Calculated properties

Compound; Space group; Method; Lowest optical phonon at the zone centre (negative if imaginary) [cm⁻¹]
CuNiSrZn; R3m, #160; HSE06; 66.47
SSe₇Sn₄; P3m1, #156; r2SCAN+D3(BJ); 15.43